Within HSE06 on r²SCAN geometries, an O atom (bonded to 1 In and 2 Ga; to 1 In, 2 Ga and 1 Zn without the defect; 2.22 Å from the defect) at an O vacancy holding two H (charge 0; as two H on metals; the missing O was bonded to 1 In, 1 Ga and 1 Zn; nearest metals Zn at 1.5 Å, Ga at 2.0 Å, In at 2.2 Å, Ga at 2.8 Å and Zn at 3.7 Å) in amorphous 2:1:1 indium-gallium-zinc oxide (remark: such values missed their lab check; a learned potential made the glass) is found to have an oxygen-17 quadrupolar coupling C_Q of 5.20 MHz.